PBE gives Hf₅CoSn₃ (P6₃/mcm) a largest on-site spin moment of 0.000 μB.
r2SCAN gives Cd₃SSeTe (P3m1) ((0001)-plane biaxial strain: +3%, cell clamped out of plane) (remark: without LO-TO splitting) a highest-frequency Γ mode without LO–TO splitting of 253 cm⁻¹.